single interstitial In atom in a-Ta₃N₅, charge state +3, averaged over cells
functional: DD-PBE0 on r²SCAN geometries
remark: not checked against measurements; a learned potential made the glass; a lower path may be missing
E_m for migration 10 Å away from the lowest-energy site: 3.79 eV